DFT results

formula, symmetry, case, theory, result, experiment
Ba1 C2 Mg1 O6, No. 167, valence-band holes, r2SCAN + SOC, Seebeck coefficient at 600 K (doping 1e+18 per cm³) 721 μV/K; Seebeck coefficient at 600 K (doping 1e+19 per cm³) 523 μV/K; Seebeck coefficient at 600 K (doping 1e+20 per cm³) 327 μV/K; Seebeck coefficient at 600 K (doping 1e+21 per cm³) 147 μV/K, -
Al1 As1 Ca1 O1, No. 186, -, DFT (r2SCAN), refractive indices for light polarised (across c) 2.527; refractive indices for light polarised (along c) 2.148, -
Al4 As4 Cd1 Se1, No. 160, calculated at 600 K, DFT (r2SCAN), lattice thermal conductivity (a) 9.3 W/(m K); lattice thermal conductivity (b) 9.3 W/(m K); lattice thermal conductivity (c) 2.5 W/(m K), -
C4 Ta3 Zr1, No. 221, -, DFT (r2SCAN), plasma energy 7.3 eV; root mean square Fermi speed 0.91 ×10⁶ m/s; coupling weighted logarithmic mean phonon energy 21 meV; coupling weighted root mean square phonon energy 38 meV; lambda times mean square phonon energy 1200 meV²; phonon energy below which half of lambda lies 16 meV, -
α-La2S3, -, calculated at 600 K, r2SCAN+rVV10, frequency below which heat is carried (50%) 52 cm-1; frequency below which heat is carried (90%) 127 cm-1, -
O4 Pb3, No. 55, -, DFT (r2SCAN), energy above hull 35 meV/atom; cohesive energy 3.96 eV/atom; density 9.55 g/cm³; formation energy with spin-orbit coupling -1.019 eV/atom, "O4 Pb3 (P42/mbc): density 9.1 g/cm³ (298 K), formation enthalpy -718 kJ/mol (298 K); O4 Pb3 (tetragonal, P42/mbc): cohesive energy 3.3927 eV per atom (0 K)"
Se2 Te1, No. 4, -, r2SCAN+rVV10 and r2SCAN, strongest infrared line 99 cm-1; strongest infrared line's intensity 141 km/mol; total infrared intensity 351 km/mol; highest polar longitudinal frequency 227 cm-1, -
Ag1 Al1 Ge1 Se4, No. 82, calculated at 600 K, r2SCAN+rVV10, median free path (heat carriers) 31 nm; median speed (heat carriers) 1.8 km/s; median lifetime (heat carriers) 15 ps, -
zinc-blende AlP, No. 216, P 2p3/2 core electrons, hybrid DFT (HSE06), binding energy from the valence band top 127.30 eV, -
Hg1 Te2 Zn1, No. 115, -, r2SCAN+rVV10, nearest neighbours (Zn–Te) 2.65 Å; nearest neighbours (Hg–Te) 2.81 Å, -
H6 N1 O4 P1, No. 122, n-type conduction, HSE06 + SOC, Seebeck coefficient at 600 K (doping 1e+18 per cm³) -499 μV/K; Seebeck coefficient at 600 K (doping 1e+19 per cm³) -303 μV/K; Seebeck coefficient at 600 K (doping 1e+20 per cm³) -127 μV/K, -
In2 Mg1 Se4, No. 166, -, r2SCAN+rVV10 and r2SCAN, strongest Raman line 76 cm-1; strongest Raman line percent of area 42; strongest Raman line efficiency 4300 ×10⁻⁹ per cm per sr; total Raman efficiency 10000 ×10⁻⁹ per cm per sr; mean electronic permittivity 6.34, -